Computed values

The Co self-interstitial in 2H delafossite AgCoO2 was studied in r2SCAN with HSE06 band edges (remark: further charges may be stable), where its unpaired electrons (charge +2) equals 3, its unpaired electrons (charge +1) equals 4 and its unpaired electrons (charge 0) equals 5.

Antisite Sn on the Mg sublattice in Cu2MgSnS4 (#121) was studied in r2SCAN with HSE06 band edges (remark: further charges may be stable), where its unpaired electrons (charge +2) equals 0.00, its unpaired electrons (charge +1) equals 1 and its unpaired electrons (charge 0) equals 0.00.

Within r2SCAN with HSE06 band edges, a vacancy on the Ti sublattice in CaHfTi2O7 (#2) (Wyck. 2i, x/a = 0.08, y/b = 0.48, z/c = 0.25) is found to have a unpaired electrons (charge -4) of 0.00.

C at the N position in alpha-Ge3N4 (at (0, 0, 0.3), Wyckoff 2a) was studied in r2SCAN with HSE06 band edges, where its unpaired electrons (charge +1) equals 0.00, its unpaired electrons (charge 0) equals 1 and its unpaired electrons (charge -1) equals 0.00.

A vacancy on the N sublattice in Sr2PO3N (#62) was studied in r2SCAN with HSE06 band edges, where its unpaired electrons (charge +2) equals 1, its unpaired electrons (charge +1) equals 0.00, its unpaired electrons (charge 0) equals 1 and its unpaired electrons (charge -1) equals 0.00.

The O self-interstitial in Te2SO7 (#31) was studied in r2SCAN+rVV10 with HSE06 band edges (remark: The perfect crystal gains by a distortion that a defect or a carrier set off in another calculation, so it is probably unstable at 0 K, and these numbers are for the undistorted form), where its unpaired electrons (charge +2) equals 2, its unpaired electrons (charge +1) equals 1, its unpaired electrons (charge 0) equals 0.00 and its unpaired electrons (charge -2) equals 0.00.

Within r2SCAN with HSE06 band edges, N on O's site in orthorhombic-I HfO2 (Pbca) (site 8c at 0.13 0.71 0.37) is found to have a unpaired electrons (charge +3) of 0.00, a unpaired electrons (charge +2) of 1, a unpaired electrons (charge +1) of 0.00, a unpaired electrons (charge 0) of 1 and a unpaired electrons (charge -1) of 0.00.

Within r2SCAN with HSE06 band edges, the Ag self-interstitial in Na4AgF5 (#71) is found to have a unpaired electrons (charge +1) of 0.00, a unpaired electrons (charge 0) of 1 and a unpaired electrons (charge -1) of 0.00.

Within r2SCAN+rVV10 with HSE06 band edges, Se vacancy in WSeS (P-3m1) is found to have a unpaired electrons (charge 0) of 0.00 and a unpaired electrons (charge -1) of 1.

Within r2SCAN with HSE06 band edges, N vacancy in Ga2AlN3 (Imm2) (site 4d at 0 0.16 0.76) is found to have a unpaired electrons (charge +3) of 0.00, a unpaired electrons (charge +2) of 1, a unpaired electrons (charge +1) of 0.00, a unpaired electrons (charge 0) of 1 and a unpaired electrons (charge -1) of 0.00.

Within r2SCAN+rVV10 with HSE06 band edges, Fe on Cu's site in CuHg2AlTe4 (Pmn21) is found to have a unpaired electrons (charge +1) of 4 and a unpaired electrons (charge 0) of 3.

Mn at the Ag position in KAg5S3 (#190) (site multiplicity 6, Wyckoff letter h, frac. coords 0.31 0.0 0.25) was studied in r2SCAN with HSE06 band edges (remark: further charges may be stable), where its unpaired electrons (charge +1) equals 5.

Within r2SCAN with HSE06 band edges, the O self-interstitial in cuspidine-type Pr4Ga2O9 is found to have a unpaired electrons (charge +2) of 0.00, a unpaired electrons (charge +1) of 1, a unpaired electrons (charge 0) of 0.00 and a unpaired electrons (charge -2) of 0.00.

The Al self-interstitial in rhombohedral BiAlO3 was studied in r2SCAN with HSE06 band edges (remark: further charges may be stable), where its unpaired electrons (charge +3) equals 0.00 and its unpaired electrons (charge +2) equals 1.

Within r2SCAN with HSE06 band edges, Si at the N position in rock-salt ScN (#225) (remark: further charges may be stable) is found to have a unpaired electrons (charge +1) of 2, a unpaired electrons (charge 0) of 1 and a unpaired electrons (charge -1) of 0.00.

Antisite Ge on the Al sublattice in CuAlGeS4 (#82) was studied in r2SCAN with HSE06 band edges, where its unpaired electrons (charge +1) equals 0.00, its unpaired electrons (charge 0) equals 1 and its unpaired electrons (charge -1) equals 0.00.